Compound; Symmetry; System; Functional; Remark; Result
reaction CoCp(CO)2(g) + 5 O2(g) → Co(s) + 5 CO2(g) + 2 CO(g) + 5/2 H2(g); -; -; ωB97M(2) with measured sublimation enthalpies; the same calculation in ωB97M-V missed its lab check; ΔH_rxn(298 K) -18.47 eV
the aqueous reaction HF + Si(NH2)3(OSi(OH)3) → Si(OH)(NH2)3 + SiF(OH)3; -; undissociated molecules at 1 mol/L in pure water, no explicit solvent; ωB97M-V/SMD//B3LYP-D4; "checked against only a few measurements; the continuum hydrates HF too weakly"; "ΔG_rxn at 25 °C -28.2 kJ mol⁻¹; electronic reaction energy -11.2 kJ mol⁻¹"
low-cristobalite SiO2(101) carrying 4.9 single (Q³) SiOH groups per 100 Å²; -; "reaction O-Pd(acac)* + HCOOH → O-Pd(O2CH)* + Hacac (co-reactant's ligand exchange; following O-H* + Pd(acac)2 → O-Pd(acac)* + Hacac; the grafted Pd is bonded to one O and one OH of the surface), 1.63 nm² supercell"; HSE06-D3(BJ)//r²SCAN+rVV10; not checked against measurements; "E_ads before reaction (negative = bound) -0.88 eV; overall reaction energy at the most favourable site found (isolated reactants → isolated products) 0.93 eV; energy of reaction with all products still adsorbed, relative to the isolated reactants 0.51 eV"
in-plane diffusion of Si in the Σ3 (112)/[1-10] symmetric tilt GB of BCC W; -; -; GGA-PBEsol; the same calculation in r2SCAN missed its lab check; "activation energy Q for diffusion parallel to [1-10], incl. any defect formation 4.71 eV; activation energy Q for diffusion parallel to [11-1], incl. any defect formation 4.63 eV; activation energy difference relative to bulk diffusion, along the easiest direction -0.34 eV; ΔQ + E_seg for the direction of lowest activation energy, with ΔQ = Qgb − Q_bulk -0.68 eV"
short-circuited bottom SrRuO3(001) (SrO-terminated) / tetragonal P4mm BaTiO3(001) / top Ag(001) capacitor; -; 17 cation planes thick, ending in TiO2, cubic perovskite SrRuO3 and fcc Ag strained to fit the film, abrupt single-domain model, polarized away from the top interface, reached by spontaneous reversal from the opposite polarity, at the interface that the polarization points toward; r²SCAN+rVV10; not checked against measurements; "Ti(film)–O(electrode) contacts per unit interface area 6.4 per nm²; d_min(Ti_film–O_electrode) 1.81 Å; mean interfacial bond length between film Ti and electrode O 1.81 Å; O(film)–Sr(electrode) contacts per unit interface area 25.4 per nm²; d_min(O_film–Sr_electrode) 2.85 Å; mean interfacial bond length between film O and electrode Sr 2.85 Å"
Si diffusion along the Σ13 (510)[001] symmetric tilt grain boundary in fcc Al; -; -; RPBE; the same calculation in r2SCAN missed its lab check; "relative stability of substitutional Si (energy above the lowest-energy Si state there) 0.00 eV; energy of the Si_Al–V_Al pair relative to the most stable Si state there 0.22 eV; ΔE of the Si interstitial or interstitialcy vs. the most stable Si configuration there 0.12 eV"
amorphous ZrO2 on an amorphous Al2O3 substrate; -; "Zr atom (bonded to 5 O at 2.00 to 2.13 Å; 2.4 Å from the defect's centre; 0.4 Å into the amorphous ZrO2 from the interface) at an O vacancy (charge 0; 2.0 Å into the amorphous Al2O3 from the interface) in a stack"; HSE06 ΔSCF; "atoms' shifts narrowly missed their lab check; one small model of the interface"; Zr 3d chemical shift relative to the same atom in the absence of the defect -0.44 eV
wurtzite InN; P63mc, no. 186; Zr atom occupying an In lattice site, charge state +1, free-carrier scattering neglected, defect concentration 1 × 10²⁰ cm⁻³, directionally averaged; HSE06 (partly with r²SCAN force constants) + T-matrix and Boltzmann transport; "the same calculation in r2SCAN missed its lab check on dopants that give free carriers; the defect's scattering is probably a little low"; κ_lat at 300 K with the defect modeled as a pure force-constant perturbation 101 W/m-K
adsorbed Pt atom (Pt_ad) on free-standing monolayer 1T-SnSe2; -; -; r²SCAN+rVV10; "the adatom has sunk in, nearly as a split interstitial; not checked against measurements"; binding energy of the free neutral atom to the sheet (positive if bound) 5.42 eV
cubic GaAs; -; As monovacancy complexed with a Te atom occupying an As lattice site, charge +2, atom: Te with 4 Ga at 2.66 to 2.94 Å, part of the defect; r²SCAN; -; ground-state q_Bader(Te) -0.47 e
gaseous SiCl3(OSiH3); -; name: trichloro(siloxy)silane; G0W0@ωB97X-D3(BJ)//ωB97X-D3(BJ); not checked against measurements; "EB of occupied level 9 (numbered from the HOMO, degenerate levels grouped) 20.1 eV; EB of occupied level 10 (numbered from the HOMO, degenerate levels grouped) 25.6 eV; EB of occupied level 11 (numbered from the HOMO, degenerate levels grouped) 26.5 eV; EB of occupied level 12 (numbered from the HOMO, degenerate levels grouped) 31.8 eV"
monoclinic HfO2; P21/c, no. 14; Cu interstitial defect complexed with a Si atom occupying a Hf lattice site, q = -1; r²SCAN; -; "Q_O (Bader, single atom at r = 4.0 Å from the defect centre) -1.29 e; average Bader charge of 2 Hf atoms 4.1 Å from the defect center 2.65 e; Q_O (Bader, single atom at r = 4.6 Å from the defect centre) -1.35 e"